Simulation summary

r2SCAN, quasi-harmonic to first order predicts that tetragonal Nb5Ge3 has a r2SCAN-calculated average linear thermal expansivity at T = 300 K of 7.6 ppm/°C, a r2SCAN average linear TEC in the range 300–1000 K of 8.1 ppm/°C, a r2SCAN-calculated mean Grüneisen constant at 300 K of 1.81 and a constant-volume thermal pressure coefficient at 300 K from the r2SCAN functional of 4.25 MPa/K.

PBEsol predicts that the (40-3) Ti10O13 surface in C2/m has a workfunction of 2.71 eV.

r2SCAN predicts that V2P5O16 in P2/c has a computed bandgap energy of 0.00 eV.

r2SCAN predicts that the (10-12) Ac4Pt3Te surface in P63/mmc has an E_surf of 0.87 J/m².